Computed values

TASK predicts that spinel MgSc₂S₄ has a TASK-calculated energy separation between the lowest direct gap and the fundamental gap of 0.00 eV.
r²SCAN predicts that TaRu6Al5 (Cmmm) has a formation energy from the elements of -0.76 eV atom⁻¹.
HSE predicts that Rb₂GeBr₂F₄ (I4/mmm, tetragonal) has a computed band-gap energy of 5.04 eV.
r²SCAN predicts that the (210) surface of CaPtGe (Pnma) has a surface energy γ of 1.02 J/m2.